[r2SCAN+rVV10] a-Ga2O3, one Ne atom, most stable site in a single supercell, center 2.24 Å from the nearest unperturbed host atom, shortest guest–host distance d(Ne–O) = 2.43 Å, static (remark: a learned potential made the glass): Bader charge of Ne = -0.04 e, largest displacement of an atom of the glass = 0.27 Å, strain energy of the glass = 0.13 eV